When Mo(CO)6 adsorbed on a full inhibitor layer of bis(dimethylamino)dimethylsilane (bound by SiMe2(NMe2)2 + H* → SiC4H12N* + C2H7N; 2.1 per nm²) on amorphous SiO2 surface bearing 4.1 OH groups per nm² (supercell area of 1.45 nm²) is calculated with transition-state theory on HSE06-D3(BJ)//r2SCAN+rVV10 (remark: not checked against measurements; one patch of a glass that a learned potential made; the slab has a lower form; with estimated vibrations), the activation energy of non-dissociative desorption at 250 °C (Arrhenius) is 0.48 eV, the log10 k_des (k_des in s⁻¹) for desorption of the intact molecule at 150 °C is 10.6, the log10 k_des (k_des in s⁻¹) for desorption of the intact molecule at 250 °C is 11.8 and the log10 k_des (k_des in s⁻¹) for desorption of the intact molecule at 350 °C is 12.5.

When a Zn atom (bonded to 4 O; 3.83 Å from the defect) at an O vacancy (charge 0; the missing O was bonded to 1 In and 3 Zn; nearest metals In at 1.3 Å, Zn at 1.7 Å, Zn at 2.4 Å, Zn at 2.6 Å and Zn at 3.5 Å) in amorphous In-Zn-O with In:Zn = 1:2 is calculated with r2SCAN (remark: such values missed their lab check; a learned potential made the glass), the ⁶⁷Zn quadrupolar coupling constant C_Q is -15.1 MHz and the quadrupolar asymmetry parameter ηQ is 0.34.

We ran r2SCAN+rVV10 on the band of the Si-H stretch of SiH bonded to three Si (2 modes per cell) at the reacting site after the step Cl* + H* → HCl(g) (at two bonded surface atoms (Si-Cl and Si-H)) on H/Si(110) (H-capped everywhere but the reacting site) (simulation cell of 1.3 nm²) (remark: not checked against measurements; this method's intensities are noisy on Si and Ge, and weak ones by twofold or more; the product may have lower forms) and found that its IIR per cell (E ⊥ surface) is 20 km/mol.

We ran PBEsol on single-crystal zirconium with (0001) surface orientation and found that its surface d-band centre of Zr, referenced to the Fermi energy is 1.35 eV.

We ran optB88-vdW//rev-vdW-DF2 on the reaction C2H2* + O* → CHC* + OH* on Ir(111) (remark: not checked against measurements) and found that its reaction energy at infinite separation of the adsorbed species is 0.86 eV.

When an In atom (bonded to 5 O; to 6 O without the defect; 2.58 Å from the defect) at an O vacancy holding two H (charge +2; as one H on metal and a hydroxyl; the missing O was bonded to 2 In, 1 Ga and 1 Zn; nearest metals Ga at 1.7 Å, Zn at 2.0 Å, In at 2.6 Å, In at 2.9 Å and Ga at 3.1 Å) in low-density amorphous InGaZnO4 (5.53 g/cm³) is calculated with r2SCAN (remark: not checked against measurements; a learned potential made the glass; without the cell's charged background, about 0.2 eV higher per unit of positive charge; with the core hole its sign may differ), the initial-state contribution to the In 1s binding energy shift from the average over In atoms in the defect-free film is 0.44 eV and the defect-induced initial-state shift in the In 1s binding energy of the same atom is 0.26 eV.

When thermal ALD of Mo on Mo(110) from Mo((CH3)3CN)2(N(CH3)2)2, then N2H4 (doses: 10 Pa for 2 s then 100 Pa for 10 s, with 5 s purges) is calculated with a mean-field microkinetic model on optB88-vdW//rev-vdW-DF2 (worse than guessing on published processes) (remark: this model missed its lab check; the model has no sink for the precursor's carbon, so any that stays limits growth; saturation is unsure, as dense layers rebuild the surface; no growth of Mo, with solid C favoured; that may be false, as this functional puts deposition too far uphill), the net Mo loading per cycle at T = 100 °C is 0.00 atoms/nm², the net Mo loading per cycle at T = 200 °C is 0.00 atoms/nm² and the net Mo loading per cycle at T = 300 °C is 0.00 atoms/nm².

We ran HISS on In-site Ga with added H close to the a-HfO2/a-In2O3 interface (d_int = 3.1 Å (in a-In2O3, from interface #1)) (remark: one site in one model; not checked against measurements) and found that its energy change on passivation, atoms exchanged with H2 molecules, Fermi level at midgap of amorphous In2O3 (negative if exothermic) is -2.46 eV.

When the gas-phase ligand exchange SiCl(CH3)3 + SiH3N(CH3)2 → SiCl(CH3)2(N(CH3)2) + SiH3CH3 is calculated with r2SCAN-D4//ωB97X-D3(BJ) (remark: not checked against measurements), the ΔH‡(298 K) relative to separated reactants on the singlet surface is 172.9 kJ/mol.

When Cr3Si-type Mo3Al is calculated with TASK (remark: not checked against measurements), the Fermi surface area (both spin channels included) is 21.0 Å⁻², the mean Fermi velocity vF is 5.54 ×10⁵ m/s and the electronic density of states at the Fermi energy, N(EF) is 0.384 states/(eV atom).

When H at the O position (H_O) in ferroelectric lithium tantalate is calculated with r2SCAN, the number of unpaired spins in charge state +1 is 0.0 and the number of unpaired spins in charge state 0 is 1.

When As on Cu's site in Cu (Fm-3m) is calculated with r2SCAN, the relaxation volume in a 216-site supercell is 5.1 Å^3, the nearest defect atom–Cu distance is 2.57 angstrom and the Bader charge of the As defect atom is -0.38 e.

We ran transition-state theory on optB88-vdW//r2SCAN+rVV10 on the reaction aniline → NHPh* + H* (by N-H scission) on H-covered Ru(0001) (1 ML, fcc sites) (10 Pa gas pressure, 1.01 nm² cell) (remark: r2SCAN+rVV10 missed its lab check on sticking probabilities) and found that its activation energy for reaction out of the adsorbed state from the Arrhenius equation at 250 °C is 1.86 eV, its log10 of the first-order rate constant for reaction of the adsorbed species, in s⁻¹, at 250 °C is -5.6, its log10 of the back-reaction rate constant in s⁻¹ at 250 °C is 12.3 and its log10 of the reactive uptake coefficient at 250 °C is -15.5.

We ran HSE06 (partly with r2SCAN force constants) + T-matrix and Boltzmann transport on Ir on Si's site in 4H-SiC (P63mc) (4H polytype, hexagonal (h) Si site, charge +1, no free-carrier scattering, 1e20 defects/cm³) (remark: the same calculation in r2SCAN missed its lab check on dopants that give free carriers; from a small supercell, whose images affect the defect strongly) and found that its average defect scattering rate of 2 THz phonons from mass contrast alone is 4.0 ns⁻¹, its average defect scattering rate of 3 THz phonons from mass contrast alone is 50 ns⁻¹, its average defect scattering rate of 4 THz phonons from mass contrast alone is 710 ns⁻¹, its average defect scattering rate of 6 THz phonons from mass contrast alone is 140 ns⁻¹, its average defect scattering rate of 8 THz phonons from mass contrast alone is 63 ns⁻¹ and its average defect scattering rate of 12 THz phonons from mass contrast alone is 69 ns⁻¹.

When the anation of [Ga(H2O)6]³⁺ by C2H3O2⁻ in aqueous medium to yield [Ga(C2H3O2)(H2O)5]²⁺ and H2O (ligand, in any protonation state: acetate) is calculated with DLPNO-CCSD(T)/CBS//B3LYP-D4 plus ωB97M-V/SMD solvation with no outer waters (remark: the same calculation in ωB97M-V/SMD missed its lab check; the method's mean absolute error on like measurements is 9.5 log units), the binding constant expressed as log10 K at 25 °C is 15.1.

We ran vdW-DF2 on adsorbed SiH2I2 on the O-terminated TiN(111) surface, where O fully occupies the next N layer and every third O carries one H (molecular adsorption, coverage 1.08 nm⁻²) (remark: not checked against measurements; an idealized termination) and found that its ΔE_ads (negative means binding) is -0.56 eV.

We ran HSE06 on O-vacancy defect near the interface of an amorphous HfO2 film on amorphous Al2O3 (z = 3.0 Å into a-HfO2 (z = 0 at interface 2), bonding neighbors: 2 Hf) (remark: one site in one model; this method missed its lab check) and found that its (+1/0) charge transition level above the VBM of amorphous HfO2 is 4.22 eV, its trap level (+1/0) below EC of a-HfO2 is 1.33 eV, its (+1/0) charge transition level above the VBM of amorphous Al2O3 is 3.97 eV and its trap level (+1/0) below EC of a-Al2O3 is 1.47 eV.

We ran binary-encounter-Bethe (BEB) theory on Hartree-Fock orbitals with an ωB97M-V threshold on gaseous SiMe2(iPr) (name: isopropyldimethylsilicon) (remark: not checked against measurements) and found that its total EI cross section (50 eV) is 16.8 Å², its total EI cross section (70 eV) is 17.6 Å², its total EI cross section (100 eV) is 16.9 Å², its total EI cross section (200 eV) is 13.1 Å², its total EI cross section (500 eV) is 7.53 Å² and its total EI cross section (1000 eV) is 4.53 Å².

When wurtzite GaN with Mg on 4.17% of the cation sites and Nb on 2.08% of the cation sites (stress-free, one quasi-random Ga45Mg2NbN48 cell, single domain) is calculated with PBEsol (remark: not checked against measurements), the elastic modulus C11 is 328 GPa, the elastic modulus C12 is 126 GPa, the elastic modulus C13 is 95 GPa, the elastic modulus C33 is 355 GPa and the elastic modulus C44 is 87 GPa.

When a surface Ni atom (bonded to 4 Si, and to Cl of the adsorbate; 0.2 Å above the adsorbate-free surface's top heavy atom) beside intact adsorbed SiH3Cl on pristine (010) facet of Pnma NiSi (smallest lattice constant b) (surface coverage 0.89 nm⁻²) is calculated with r2SCAN on r2SCAN+rVV10 geometries (remark: the thin slab distorts; the surface is metastable, as it has a lower form; partly dissociated, with a bond stretched by over 18%; at best metastable, as a reacted form is lower), the Bader effective charge of nickel in the ground state is -0.29 e and the Bader atomic charge q(Ni) in the core-hole final state, hole charge counted is 0.06 e.

We ran dielectric-dependent range-separated hybrid r2SCAN on Mo monovacancy in a freestanding 2H-phase MoSe2 monolayer (remark: such values missed their lab check) and found that its (+/0) charge transition level above the VBM is 0.45 eV, its (+/0) charge transition level below the CBM is 1.98 eV, its (+1/0) charge transition level relative to the vacuum level is -5.53 eV, its (0/-) charge transition level above the VBM is 1.26 eV, its (0/-) charge transition level below the CBM is 1.18 eV and its (0/-1) charge transition level relative to the vacuum level is -4.73 eV.

When the reaction H2(g) → H* + H* (dissociative adsorption; H goes to the Al adatom and H to the N rest atom) at an adatom and the nearest rest atom (bare Al and bare N) on clean AlN(000-1)-(2×2) surface with Al adatoms (surface supercell of 1.00 nm²) is calculated with ωB97M-V//r2SCAN+rVV10 (remark: r2SCAN+rVV10 missed its lab check on barriers), the energy barrier measured from the adsorbed state is 0.58 eV, the ETS − E(separated reactants) is 0.36 eV and the reverse reaction barrier is 3.07 eV.

When a reconstructed, initially bare β-Ga2O3(010) surface with 10.2 HBr/nm² adsorbed (cell area 1.37 nm²) is calculated with r2SCAN+rVV10 (remark: a rebuilt layer, which a real surface needn't reach), the Q_Bader (mean) of added Br bound to 1 Ga is -0.52 e and the mean bonded Br-Ga interatomic distance, added Br attached to 1 Ga is 2.340 angstrom.

We ran r2SCAN on Li on Ti's site in TiAlN2 (I41/amd) (an ordered alloy) and found that its q_Bader(Li) is 0.88 e, its local magnetic moment on Li is 0.0 μB, its relaxation volume is -1.8 Å^3 and its minimum Li-N distance is 2.12 angstrom.